Simulation summary

At the r2SCAN+rVV10 level, the reaction O-H* + O-Ti(C5H5)(NMe2)2* → (O)2Ti(C5H5)(NMe2)* + HNMe2 (later ligand exchange; following O-H* + TiCp(NMe2)3 → O-Ti(C5H5)(NMe2)2* + HNMe2; the grafted Ti is bonded to one O of the surface) on hydroxylated anatase TiO2(001), with 4.7 terminal OH per nm² (1.28 nm² cell) shows an interatomic distance of the newly created Ti-O bond in the reaction product of 1.89 angstrom.